ScCd3, (0001)-cut slab, about 7 Å thick, with Hg for the outermost Cd; GGA-PBE; WF 4.04 eV